DFT results

Crystal, Space group, System, Functional, Remark, Result
an N vacancy near the interface of Si4O5N2 on Si(001), -, "1.9 Å into the amorphous Si4O5N2 from interface 2, at a site bonded to 3 Si", DFT-HSE06, one site in one model; the defect moves or rebonds away from this site; a lower state of another sort isn't counted; this method missed its lab check, "spacing of the (q/q−1) and (q+1/q) charge transition levels, U_eff = ε(q/q−1) − ε(q+1/q), at q = 0 -0.37 eV"
molybdenite (MoS2), P63/mmc, tantalum incorporated on the molybdenum sublattice (TaMo), DFT-HSE06, "spin-orbit coupling matters here, and is left out; may be too deep; less sure for a partly filled d or f shell; this method missed its lab check", trap level E_t − E_v (1-/0) 0.13 eV; trap depth E_c − E_t (1-/0) 1.32 eV
beta-Si3N4, -, "arsenic incorporated on the silicon sublattice (AsSi), total magnetization (μB): 0 for q = -1, 1 for q = -2", DD-r2SCAN, it has rearranged away from the named sites; one charge is never the lowest (negative U), trap level E_t − E_v (2-/1-) 5.54 eV; trap depth E_c − E_t (2-/1-) 1.42 eV
gas-phase reaction e + C2F5I → C2F5 + I⁺ + 2e, -, parent molecule: pentafluoroiodoethane, r2SCAN-D4//ωB97X-D3(BJ), -, 0 K thermochemical limit for the reaction 12.50 eV
gas-phase dissociative ionization e⁻ + BH(OMe)2 → B(OMe)2⁺ + H + 2 e⁻, -, -, B2GP-PLYP-D3(BJ)//ωB97X-D3(BJ), not checked against measurements, 0 K thermochemical limit for the reaction 10.41 eV
complex of hydrogen with a Si dangling bond (back-bonded to 2 Si + 1 O) in the near-interface region of HfO2 on Si(001), -, "in the silicon, 0.5 Å away from interface 1 with HfO2, top (001) face", DFT-r2SCAN, one site in one model; a lower structure may be missing; the same calculation in HSE06 missed its lab check, "binding energy of H relative to a free H atom (positive if bound), charge state 0 before and after binding 3.63 eV; dissociation energy to release a free H atom with the Fermi level at the VBM of Si (positive if bound) 3.63 eV; binding energy referenced to a single H atom in vacuum (Fermi level midway between the Si VBM and CBM, positive for exothermic binding) 3.63 eV; E_bind (isolated H atom reference, E_F = E_CBM(Si), > 0 if bound) 3.63 eV"
Zn_Al at the 180° (10-10) domain wall in wurtzite AlN, -, "IDB* (zigzag) domain wall, total defect charge q = -1, one per 93 Å² of wall area, no bowing or kinks during wall motion", LDA on r2SCAN+rVV10 geometries, "not checked against measurements; uncorrected for its images' field, which can attract the wall", "activation energy of the single wall step that crosses the defect, taken in the easier direction 2.876 eV; ΔE‡ of the domain-wall step through the defect, harder direction 3.094 eV; E_a for domain-wall motion past the defect (overall, easy direction) 3.094 eV; overall DW propagation barrier across the defect site (harder direction) 3.113 eV"
"Na–Zn pair (neutral atoms, isolated)", -, "lowest electronic state found, relative to the separated-atom limit", scalar-relativistic Hartree-Fock, not checked against measurements, E_int at R = 1 Å 54.95 eV; E_int at R = 1.1 Å 35.02 eV; E_int at R = 1.2 Å 23.21 eV; E_int at R = 1.3 Å 16.04 eV; E_int at R = 1.4 Å 11.53 eV; E_int at R = 1.5 Å 8.572 eV
surface reaction SiOH* → OH* + Si* on the Si-terminated Mo3Si(110) surface, -, -, harmonic transition-state theory on rev-vdW-DF2, this method missed its lab check on barriers, log10(k_f/s⁻¹) at 200 °C 7.8; log10(k_f/s⁻¹) at 300 °C 8.6; log10(k_f/s⁻¹) at 400 °C 9.2; log10 of the backward rate constant in site⁻¹ s⁻¹ at 300 °C and unit coverages 8.1
surface reaction Al(CH3)3(ads) + MoO2Br2(ads) → Al(CH3)3Br(ads) + MoO2Br(ads) on Mo(321), -, -, r2SCAN+rVV10//rev-vdW-DF2, this method puts whole depositions too far uphill, "reaction energy E_rxn, non-interacting separate adsorbates 1.04 eV"
an O vacancy in amorphous In-Ga oxide (In:Ga = 2:1), -, "180-atom sample no. 3, Fermi level at the conduction band minimum, against ½O2", HISS, a learned potential made the glass; not checked against measurements, "defect formation energy at the lowest-energy site, q = +2 1.93 eV; defect formation energy at the lowest-energy site, q = 0 2.23 eV"
PtSi, Pnma, "free-standing 1.03 nm diameter [010] nanowire, 20 atoms per repeat, as Pt10Si10", PBEsol + non-self-consistent spin-orbit coupling on rescaled r2SCAN geometries, -, N(E_F) 0.409 states/(eV atom)
α-cristobalite SiO2(101) slab terminated by 4.9 single Si–OH groups per nm² of surface, -, "etch step (*O)3Si(SH) + H2O(g) → (*O)2Si(OH)(SH) + *OH (H2O breaking the Si-O back bond), 1.63 nm² surface cell", HSE06-D3(BJ)//r2SCAN+rVV10 with a CCSD(T) cluster correction, r2SCAN+rVV10 missed its lab check on barriers, barrier height ΔE‡ above the adsorbed pre-reaction complex 1.96 eV; energy of the transition state with respect to the infinitely separated reactants 1.42 eV; reverse activation energy 0.40 eV
amorphous InGaZnO4, -, "O atom (bonded to 3 In and 1 Ga; 2.56 Å from the defect) at interstitial H (charge -1; as H on metal; nearest metals In at 1.8 Å, In at 1.8 Å, Ga at 2.7 Å, Ga at 3.1 Å and In at 3.2 Å)", DFT-r2SCAN, "not checked against measurements; a learned potential made the glass; usually not the lowest form at this charge; without the cell's charged background, about 0.2 eV higher per unit of positive charge; with the core hole its sign may differ", "initial-state chemical shift of the O 1s binding energy from its mean in the defect-free film -0.29 eV; ΔE_B(O 1s, initial state) with respect to the same site in the defect-free cell -0.26 eV"
substitutional Br at a site 3.1 Å below the W(100) surface, -, -, BEEF-vdW on rescaled rev-vdW-DF2 geometries, "the same calculation in rev-vdW-DF2 missed its lab check on pure metals; reference state: run without spin, though it may be magnetic", segregation energy ΔE_seg referenced to a like site 4.6 Å beneath the surface (negative values favour this site) -0.57 eV
aqueous half-reaction [MoCl(OH)3(H2O)2] + H⁺ + e⁻ ⇌ [MoCl(OH)2(H2O)3], -, -, r2SCAN-D4/SMD//B3LYP-D4 with 12 explicit outer waters, the method's mean absolute error on like measurements is 0.30 V, E°_red (vs. SHE) -0.33 V
isolated Cu adatom on H-passivated Si(110) with one H per top-layer Si atom, -, adsorbed without reacting with the surface, HSE06+D3(BJ)//r2SCAN+rVV10, the same calculation in r2SCAN+rVV10 missed its lab check, "−E_ads, relative to the free atom (positive for stable adsorption) 1.29 eV"
ferroelectric orthorhombic (Pca2_1) Hf0.5Zr0.5O2(001) sandwiched between short-circuited Ir(001) electrodes, -, "single-domain ordered-alloy slab with 8 cation planes, face-centered cubic iridium strained to match it, abrupt contacts, P = 0 for cubic fluorite, planes indexed in the direction of P", r2SCAN+rVV10, not checked against measurements; the electrode is strained by up to 7.4%; an electrode reconstructed, out-of-plane polar shift between the cation and anion sublattices at cation layer 2 0.31 Å; out-of-plane polar shift between the cation and anion sublattices at cation layer 3 0.32 Å; out-of-plane polar shift between the cation and anion sublattices at cation layer 4 0.32 Å; out-of-plane polar shift between the cation and anion sublattices at cation layer 5 0.33 Å; out-of-plane polar shift between the cation and anion sublattices at cation layer 6 0.34 Å; out-of-plane polar shift between the cation and anion sublattices at cation layer 7 0.35 Å
reaction [Co(H2O)6]²⁺ + C2H3N3 ⇌ [Co(C2H3N3)(H2O)5]²⁺ + H2O in aqueous solution, -, "ligand, in any protonation state: 1,2,4-triazole", r2SCAN-D4/SMD//B3LYP-D4 with no outer waters, the same calculation in ωB97M-V/SMD missed its lab check; the method's mean absolute error on like measurements is 8.8 log units, log10 of the stability constant at 25 °C 2.1
gas-phase dissociation LaCl2(NMe2) → LaCl(NMe2) + Cl, -, -, r2SCAN-D4//ωB97X-D3(BJ), not checked against measurements, bond cleavage energy at 0 K 5.32 eV
CuAu-type InGaAs2, -, "indium–arsenic divacancy (VIn–VAs), ordered alloy, ground-state structure in each charge state", DFT-HSE06, not checked against measurements, "charge-state +1 relaxation volume, Fermi level pinned to the valence band edge -4.4 Å3; ΔV_rel (q = +1, E_F = E_C) 12.2 Å3; dE_f/dε_∥ ((001) biaxial strain, tension positive, charge state +1, E_F = E_VBM) 48 meV/%; lower limit over orientations of the formation energy vs. tensile strain slope, [100] uniaxial stress in the tetragonal setting, charge +1, Fermi energy at the valence band edge 19 meV/%; formation energy change per unit tensile strain under uniaxial stress along [100] (tetragonal axes), highest value over orientations, q = +1, E_F at the valence band maximum 28 meV/%"
m-HfO2, -, carbon in an interstitial position (C_{i}), DFT-HSE06, a lower state may be missing; a charge may not be stable; this method missed its lab check on levels, emission FWHM at 300 K for hole capture in charge state +1 0.93 eV
clean C54-TiSi2(001), -, "reaction HfCl4 → HfCl3* + Cl* at a full inhibitor layer of acetylacetone (enol) (bound by Hacac → C5H7O2* + H*; 2.6 per nm²), less one molecule per cell,, 1.57 nm² supercell", r2SCAN+rVV10, not checked against measurements; the slab has a lower form, energy of the adsorbed products relative to the separated reactants -2.74 eV
tetragonal P42/nmc ZrO2 with Co substituting 9.38% of the cation sites and charge-compensating vacancies on 4.69% of the O sites, -, "0 GPa, Zr29Co3O61 quasirandom supercell, single configuration", DFT (LDA), the same calculation in r2SCAN+rVV10 missed its lab check, "energy difference from the polar Pca2_1 phase, E − E(Pca2_1) -54.1 meV per formula unit"